{"formula": "ScCuGe", "sg": "P-62m, no. 189", "case": "(20-21) surface plane", "xc": "r²SCAN", "surface energy [J/m²]": 1.5}
{"formula": "half-Heusler LaPtBi", "case": "(310) surface plane", "xc": "r2SCAN+rVV10", "surface energy [J/m²]": 1.1}
{"formula": "Mg16Ti7SiO32", "sg": "C2, no. 5", "case": "(001) surface plane", "xc": "r²SCAN", "surface energy [J/m²]": 1.2}
{"formula": "Sc3ZrO", "sg": "Cm, no. 8", "case": "(111) surface plane", "xc": "r2SCAN+rVV10", "surface energy [J/m²]": 1.7}
{"formula": "SrPt2As2", "sg": "P21/c, no. 14", "case": "(302) surface plane", "xc": "r2SCAN+rVV10", "surface energy [J/m²]": 0.9}
{"formula": "olivine-type Mg2SnS4", "case": "(100) surface plane", "xc": "r²SCAN", "surface energy [J/m²]": 0.5}
{"formula": "TiMoN2", "sg": "P63/mmc, no. 194", "case": "(10-13) surface plane", "xc": "r²SCAN", "surface energy [J/m²]": 1.2}
{"formula": "grumiplucite (Bi2HgS4)", "case": "(001) surface plane", "xc": "r2SCAN+rVV10", "surface energy [J/m²]": 0.3}
{"formula": "La3Si2O7Cl3", "sg": "P21", "case": "(001) surface", "xc": "r²SCAN", "surface energy [J/m²]": 0.7}
{"formula": "A15 Mo3Sn", "sg": "Pm-3n", "case": "(310) surface", "xc": "GGA-PBEsol", "surface energy [J/m²]": 2.5}